Calculated properties

We ran DFT-r2SCAN on DyTaO4 (P2/c) and found that its hole mass in the lightest direction is 1.29 mₑ, its hole mass in the heaviest direction is 4.08 mₑ, its density-of-states mass of the holes is 2.30 mₑ, its holes' distance to the next band at their edge is 0.17 eV, its holes' least distance to the next band, among the states near their edge is 0.10 eV and its distance from the holes' edge to the other spin's is 0.00 eV.